Relaxed structures from a DFT study of the reaction IrCl(CO)3* → Ir(CO)3* + Cl* on Al/Ir-terminated IrAl(110) precovered with 5.9 Cl per nm²

They can include metastable forms and reference structures, such as a clean host or a free molecule. Learned potentials proposed many of the starting structures, and made any amorphous part.

A slab (Al32Cl6Ir32), relaxed in rev-vdW-DF2 with the first 32 atoms held:
70
Lattice="10.4141 0 0 -3.4714 9.8185 0 0 0 25" pbc="T T F"
Ir 0.868 1.227 6
Al 3.471 1.227 6
Ir 6.075 1.227 6
Al 8.678 1.227 6
Al 0 3.682 6
Ir 2.603 3.682 6
Al 5.207 3.682 6
Ir 7.81 3.682 6
Ir -0.868 6.136 6
Al 1.736 6.136 6
Ir 4.339 6.136 6
Al 6.943 6.136 6
Al -1.736 8.591 6
Ir 0.868 8.591 6
Al 3.471 8.591 6
Ir 6.075 8.591 6
Al 0 0 8.126
Ir 2.603 0 8.126
Al 5.207 0 8.126
Ir 7.81 0 8.126
Ir -0.868 2.455 8.126
Al 1.736 2.455 8.126
Ir 4.339 2.455 8.126
Al 6.943 2.455 8.126
Al -1.736 4.909 8.126
Ir 0.868 4.909 8.126
Al 3.471 4.909 8.126
Ir 6.075 4.909 8.126
Ir -2.603 7.364 8.126
Al 0 7.364 8.126
Ir 2.603 7.364 8.126
Al 5.207 7.364 8.126
Ir 0.866 1.231 10.219
Al 3.473 1.217 10.243
Ir 6.07 1.235 10.228
Al 0.007 3.686 10.245
Ir 2.605 3.685 10.238
Al 5.214 3.681 10.23
Ir 7.841 3.666 10.204
Al 1.728 6.138 10.23
Ir 4.337 6.133 10.238
Al 6.935 6.134 10.244
Ir -0.9 6.153 10.203
Ir 0.872 8.584 10.228
Al 3.469 8.601 10.243
Ir 6.076 8.588 10.219
Al 8.69 1.225 10.257
Al -1.748 8.594 10.257
Ir 2.478 0.073 12.236
Ir 4.434 2.382 12.23
Ir 0.869 4.929 12.225
Ir 6.071 4.891 12.225
Ir 2.508 7.438 12.231
Ir 4.463 9.747 12.235
Ir 9.469 2.524 12.287
Ir -2.528 7.296 12.287
Al 6.938 2.427 12.534
Al 1.717 2.472 12.513
Al -1.736 4.91 12.489
Al 3.471 4.911 12.496
Al 5.224 7.348 12.519
Al 0.004 7.394 12.538
Al 5.207 0.001 12.711
Al -0.001 0.002 12.836
Cl 3.264 3.142 14.348
Cl 6.907 0.609 14.444
Cl 3.679 6.69 14.351
Cl 0.029 9.202 14.444
Cl -0.133 1.768 14.514
Cl 7.072 8.049 14.514
